[r²SCAN on r²SCAN+rVV10 geometries] free-standing (-111) slab of monoclinic (P21/c) Hf0.5Zr0.5O2 with 6 cation layers, 2 H2O adsorbed on each side of the slab per 44 Å² cell, alternating Hf and Zr cation planes (remark: not checked against measurements; sensitive to the arrangement of H): size of the vacuum-level shift from one face to the other = 0.04 eV